Calculated properties

| formula | space group | system | method | remark | result |
|---|---|---|---|---|---|
| CsSn₂As₃O₁₂ | R3̄ | temperature: 300 | r²SCAN | - | lattice contribution to the thermal conductivity at 300 K (directional average, single isotope per element, r2SCAN + BTE) 1.83 W/m-K; four-phonon (4ph) share of scattering among the phonons responsible for heat transport at 300 K from the Peierls–Boltzmann equation in r2SCAN 17.0 %; phonon mean free path at 50% cumulative lattice thermal conductivity at 300 K (BTE, r2SCAN) 44.0 nm |
| 14H-SiC | P3m1 | temperature: 300, grain: 1 | r²SCAN | - | lattice contribution to the thermal conductivity at 300 K (directional average, single isotope per element, r2SCAN + BTE) 382.53 W/m-K; four-phonon (4ph) share of scattering among the phonons responsible for heat transport at 300 K from the Peierls–Boltzmann equation in r2SCAN 1.1 %; phonon mean free path at 50% cumulative lattice thermal conductivity at 300 K (BTE, r2SCAN) 540.3 nm |
| Bi₄AgTe₇ | P3̄m1 | - | r2SCAN+rVV10 | without scattering by electrons; metallic, and in good metals electrons carry most of the heat; the lattice part leaves out scattering by electrons, so may be too high | lattice contribution to the thermal conductivity at 300 K (directional average, single isotope per element, r2SCAN + BTE) 0.96 W/m-K; r2SCAN-BTE phonon thermal conductivity at 300 K, maximised over all directions 1.25 W/m-K |